Computed values

Ba₂Bi₂O₂Te₃ in C2/m, No. 12 | HSE06+D3 | magnetic moment 0.00 μB per atom
BaLu₂O₄ in Pnma, No. 62 | DFT-HSE06 | magnetic moment 0.00 μB per atom
wurtz-stannite Li₂CdSnS₄ | DFT-HSE06 | magnetic moment 0.00 μB per atom
zirconium tungstate in P3̄m1, No. 164 | rev-vdW-DF2 | magnetic moment 0.00 μB per atom
La5AuTe4 in I4/m | r2SCAN+rVV10 | magnetic moment 0.00 μB per atom
Pb2Ir2O7 in Fd-3m | DFT-r2SCAN | magnetic moment 0.00 μB per atom
Na₇Sr₈Mn₈CuH₄₈ in Imm2, No. 44 | DFT-HSE06 (remark: the magnetic order is undecided) | magnetic moment 0.11 μB per atom
silver(I) nitrate in R3̄c, No. 167 | DFT-HSE06 | magnetic moment 0.00 μB per atom